{"compound": "Li₃Bi (lithium bismuthide)", "space_group": "#194", "system": "(10-10)-oriented surface, 8.3 Å thick film", "method": "PBEsol", "remark": "doubtful: it includes the strain energy of another functional's geometry", "γ_surf [J/m2]": 0.9}
{"compound": "InAlBi2", "space_group": "R-3m", "system": "(11-20) surface, 6.4 Å film", "method": "PET-OMat-S (machine-learned potential)", "γ_surf [J/m2]": 0.4}
{"compound": "L12 TiCo₃", "space_group": "#221", "system": "(111)-oriented surface, 10.2 Å thick film", "method": "r2SCAN", "remark": "doubtful: it includes the strain energy of another functional's geometry", "γ_surf [J/m2]": 2.4}
{"compound": "Ga2AsSb", "space_group": "P3m1", "system": "(11-20) surface, 8.3 Å film", "method": "r2SCAN+rVV10", "remark": "doubtful: it includes the strain energy of another functional's geometry", "γ_surf [J/m2]": 0.6}
{"compound": "rock-salt zirconium nitride", "system": "(001)-oriented surface, 9.1 Å thick film", "method": "PBE", "remark": "doubtful: it includes the strain energy of another functional's geometry", "γ_surf [J/m2]": 1.4}
{"compound": "ScInN2", "space_group": "P4/mmm", "system": "(110) surface, 9.1 Å film", "method": "LDA", "remark": "doubtful: it includes the strain energy of another functional's geometry", "γ_surf [J/m2]": 1.2}
{"compound": "WNbO₄", "space_group": "#65", "system": "(010)-oriented surface, 14.1 Å thick film", "method": "PBEsol", "γ_surf [J/m2]": 1.2}
{"compound": "Na₃AlGeSe", "space_group": "#46", "system": "(010)-oriented surface, 20.6 Å thick film", "method": "RPBE+D3", "remark": "doubtful: it includes the strain energy of another functional's geometry", "γ_surf [J/m2]": 0.4}